Computed values

formula; system; functional; remark; result
elementary step Pt(CH2CHCH2)2* + * → Pt(CH2CHCH2)* + CH2CHCH2* on Pt(111); -; RPBE//rev-vdW-DF2; -; "activation barrier relative to the adsorbed reactant 0.51 eV; energy of the activated complex relative to the reactant in the gas phase -0.70 eV"
reaction Al(CH3CH(CH2)CH3)2(Me-amd)* → Al(CH3CH(CH2)CH3)(Me-amd)* + CH3CH(CH2)CH3* on Al/Cu-terminated θ-CuAl2(101); Me-amd: N,N'-dimethylacetamidinate; r²SCAN+rVV10//rev-vdW-DF2; the same calculation in rev-vdW-DF2 missed its lab check; "activation barrier relative to the adsorbed reactant 0.28 eV; energy of the activated complex relative to the reactant in the gas phase -1.51 eV"
reaction Mo(C6H6)2* → Mo(cyclo[CCHCHCHCHCH])(C6H6)* + H* on Si-terminated tetragonal MoSi2(112) precovered with 6.1 Cl per nm²; A = 1.65 nm²; rev-vdW-DF2; "this method missed its lab check on clean surfaces' barriers; the surface itself rearranges; includes a transfer of charge that depends on the cell, and is probably overstated; the layer rearranges into a higher form than its reference, and a lower one may exist; the search may have missed a lower arrangement of the layer; may include a further rebuilding of the surface; only an estimate, as no saddle converged"; activation barrier relative to the adsorbed reactant 1.35 eV
elementary step Rh(CH2CHCH2)(CO)* + * → Rh(CO)* + CH2CHCH2* on Rh(100); -; rev-vdW-DF2; this method missed its lab check; activation barrier relative to the adsorbed reactant 0.21 eV
bond scission of adsorbed Al(CH3)2 that gives Al(CH3)* and CH3* on the Al-terminated (100) surface of NiAl; -; rev-vdW-DF2; this method missed its lab check; activation barrier relative to the adsorbed reactant 0.06 eV
AlH(CH3)2* dissociation to AlH(CH3)* and CH3* on Al–Rh-terminated RhAl(110) with an adlayer of 15.8 Al atoms nm⁻²; A = 1.01 nm²; optB88-vdW//rev-vdW-DF2; "the same calculation in rev-vdW-DF2 missed its lab check on clean surfaces' barriers; the surface itself rearranges"; "activation barrier relative to the adsorbed reactant 0.01 eV; energy of the activated complex relative to the reactant in the gas phase -1.54 eV"
transfer of one oxygen atom from HCOOH* to the surface, leaving CHOH*, on Ir(111) initially covered with 1.2 EtCp groups/nm²; A = 1.61 nm²; RPBE//rev-vdW-DF2; the reactant is unbound in this method, so this means little; activation barrier relative to the adsorbed reactant 0.96 eV
SiI3* → SiI2* + I* on the Si-terminated Mo5Si3(110) surface; -; RPBE//rev-vdW-DF2; "the barrier may be too low, as DFT didn't follow the whole path; the saddle is mainly another motion than the bond's breaking"; activation barrier relative to the adsorbed reactant 0.06 eV